| Crystal | Symmetry | System | Functional | Remark | Result |
|---|---|---|---|---|---|
| MgSnAsP | No. 9 | p-type carriers | HSE06+SOC | - | Seebeck coefficient at 600 K and a carrier concentration of 1e+18 cm⁻³ 595 μV/K; Seebeck coefficient at 600 K and a carrier concentration of 1e+19 cm⁻³ 400 μV/K; Seebeck coefficient at 600 K and a carrier concentration of 1e+20 cm⁻³ 226 μV/K; Seebeck coefficient at 600 K and a carrier concentration of 1e+21 cm⁻³ 100 μV/K |
| thulium silver silicide TmAgSi | No. 189 | - | HSE06 hybrid DFT | - | intrinsic electron or hole concentration at room temperature 2.3e+20 per cm³; intrinsic electron or hole concentration at 600 K 2.8e+20 per cm³; intrinsic electron or hole concentration at 900 K 3.5e+20 per cm³ |
| cobalt palladium fluoride CoPdF₆ | No. 148 | 600 K | r2SCAN+U | - | lattice component of thermal conductivity (κ_l) 5.0 W/mK; lattice thermal conductivity without isotope scattering 5.0 W/mK; lattice thermal conductivity of a polycrystal with 100 nm grains 4.1 W/mK; thermal diffusivity α (lattice only) 1.5 mm²/s; volumetric heat capacity at constant volume 3.25 MJ/(m³ K); anharmonic phonon linewidth as a percentage of phonon frequency (weighted by heat capacity) 4.8 |
| BiCuS2 | Pnma | electrons | r2SCAN+SOC | The undoped crystal's own electrons and holes change the coefficient by 10 μV/K or more up to 10¹⁸ per cm³ at 600 K and up to 10²⁰ at 900 K, and the second set's often at heavier doping and lower temperature too. Those values hang on the gap, and on giving electrons and holes the same relaxation time. r2SCAN usually makes a gap too narrow. HSE06 gives these bands a gap of 1.07 eV | maximum power factor divided by relaxation time at room temperature 22 ×10¹⁰ W/(m K² s); maximum power factor divided by relaxation time at 600 K 48 ×10¹⁰ W/(m K² s); maximum power factor divided by relaxation time at 900 K 65 ×10¹⁰ W/(m K² s) |
| Ba2GaGeN | P21/m | at 300 K | r2SCAN+rVV10 | - | κ_ph ∥ a 2.3 W/mK; b-direction phonon thermal conductivity k_ph 3.9 W/mK; lattice part of the thermal conductivity along c 2.0 W/mK |
| La-Pd-Sn compound LaPdSn | No. 189 | - | r2SCAN meta-GGA | - | Drude plasma frequency 2.1 eV; square root of the mean-square Fermi velocity 0.41 ×10⁶ m/s; electronic density of states N(E_F) for both spin directions 0.24 per eV per atom; electron–phonon coupling constant λ 0.17; transport e-ph coupling strength (λ_tr) 0.18; energy below which phonons contribute 50% of the transport coupling constant λ_tr 10 meV |
| GeTe2 | I-42d | electrons | HSE06+SOC | - | Seebeck coefficient at 600 K and a carrier concentration of 1e+18 cm⁻³ -518 μV/K; Seebeck coefficient at 600 K and a carrier concentration of 1e+19 cm⁻³ -331 μV/K; Seebeck coefficient at 600 K and a carrier concentration of 1e+20 cm⁻³ -150 μV/K; Seebeck coefficient at 600 K and a carrier concentration of 1e+21 cm⁻³ -50 μV/K |
| olivine Er₂ZnS₄ | - | - | r2SCAN meta-GGA | - | Er rms displacement from equilibrium along a, ⟨u_a²⟩^(1/2), at 298 K 0.093 Å; root-mean-square displacement of erbium atoms along b at 298 K 0.090 Å; √⟨u_c²⟩ of Er at 298 K 0.096 Å; Zn rms displacement from equilibrium along a, ⟨u_a²⟩^(1/2), at 298 K 0.121 Å; root-mean-square displacement of zinc atoms along b at 298 K 0.120 Å; √⟨u_c²⟩ of Zn at 298 K 0.086 Å |